## Al$_{5}$PAs$_{3}$Sb(11$\bar{2}$0) (space group R3m), d$_{slab}$ = 6.1 Å
r²SCAN results
ionization potential: 5.36 eV

## β-AlGaO$_{3}$(100) (space group C2/m), d$_{slab}$ = 17.9 Å
HSE06@PBE results
ionization potential: 8.44 eV

## TaInS$_{2}$Se$_{2}$(001) (space group P2$_{1}$/c), d$_{slab}$ = 6.3 Å
r²SCAN results
ionization potential: 5.96 eV

## MnBi2Se2Te2 (space group R3m), sheet, 1 layer
PBE+D3(BJ) results
remark: doubtful
ionization potential: 4.52 eV

## ordered GaTe$_{0.5}$Se$_{0.5}$, neutral gallium antisite on the selenium site (GaSe) in a sheet, calculated in a cell of 36 atoms
HSEsol results
remark: doubtful
ionization potential: 5.19 eV

## wurtzite MgTe (space group P63mc), (10-10) surface, 15.8 Å film
LAK results
ionization potential: 6.11 eV

## SnCdSeTe (space group R3m), (11-20) surface, 4.3 Å film
r²SCAN+SOC results
ionization potential: 5.31 eV

## w-AlN(11$\bar{2}$0), d$_{slab}$ = 4.7 Å
revPBE results
ionization potential: 5.25 eV
measured: AlN (P63mc): ionisation energy = 9.5 eV (air-exposed epitaxial film, unchanged after sputter and anneal, synchrotron ARUPS)